Computed values

Within r2SCAN meta-GGA, the Cu adatom on fcc Cu(111) (bulk-terminated surface) (remark: not checked against measurements) is found to have a Vineyard prefactor of 1.6 THz and a TS imaginary frequency (magnitude) of 1.2 THz.
Within r2SCAN meta-GGA, Si_ad on Si/Ta-terminated Ta2Si(110) (CuAl2 type) (bulk-truncated surface, most stable termination) (remark: not checked against measurements; this ideal face wouldn't be stable in equilibrium) is found to have a hop-rate prefactor across [001] (Vineyard, harmonic approximation) of 4.8 THz and a size of the imaginary frequency along the reaction coordinate at the transition state, jump across [001] of 3.2 THz.